trigonal WSn2S2Se4 [P3m1, No. 156]
functional: r²SCAN+rVV10
lowest optical-branch frequency at the BZ center (negative for an imaginary mode): 19.39 cm-1

tetragonal YRh2NiB [P4/mmm, No. 123]
functional: HSE06
lowest optical-branch frequency at the BZ center (negative for an imaginary mode): 112.5 cm-1

monoclinic ordered BiSeI0.5Br0.5 [Pm, No. 6], under uniaxial strain of +0.8% in the [001] direction
functional: HSE06+D3
lowest optical-branch frequency at the BZ center (negative for an imaginary mode): 38.74 cm-1

trigonal Ca2OsO6 [P-3, No. 147], fixed Sr2OsO6 cell
functional: PBEsol
lowest optical-branch frequency at the BZ center (negative for an imaginary mode): 95.15 cm-1

MgCdHg4Te6 [P3m1]
functional: r2SCAN
lowest optical-branch frequency at the BZ center (negative for an imaginary mode): 14.89 cm-1

CaIrAl4Si2 [P4/mmm]
functional: PBEsol
lowest optical-branch frequency at the BZ center (negative for an imaginary mode): 92.05 cm-1
phonon-limited in-plane resistivity ρ_ab at 300 K: 24.91 micro-ohm cm
phonon resistivity ρ_ph parallel to c at T = 300 K: 45.59 micro-ohm cm
λ_e-ph: 0.293
electronic mean free path ℓ at 300 K: 11.39 nm

CdIn2SiN4 [I-42m], at 5 GPa
functional: r2SCAN
lowest optical-branch frequency at the BZ center (negative for an imaginary mode): 121.6 cm-1

Hf2Si [I4/mcm], +2% uniaxial strain along [110]
functional: rev-vdW-DF2
lowest optical-branch frequency at the BZ center (negative for an imaginary mode): 100.7 cm-1

tetragonal Rb2KTcO4 [I-4, No. 82]
functional: MACE-MPA-0 (machine-learned potential)
lowest optical-branch frequency at the BZ center (negative for an imaginary mode): 50.49 cm-1

L12 Ni3Co [Pm-3m], +2.4% biaxial strain in the (001) plane, other dimensions held
functional: HSE06
remark: doubtful: the cells may be in different spin or electronic states, so their differences needn't come from the stated change
lowest optical-branch frequency at the BZ center (negative for an imaginary mode): 191.6 cm-1

rhombohedral In2S3 [R-3c, No. 167], (11-20) in-plane biaxial strain of -2%
functional: HSE06
lowest optical-branch frequency at the BZ center (negative for an imaginary mode): 64.28 cm-1

SnSi5 [Imm2]
functional: PBEsol
lowest optical-branch frequency at the BZ center (negative for an imaginary mode): 85.94 cm-1
lattice thermal conductivity at 300 K, averaged over x, y and z: 36.91 W/m·K
isotropic average of the lattice thermal conductivity tensor at 300 K in the absence of isotopic disorder: 39.67 W/m·K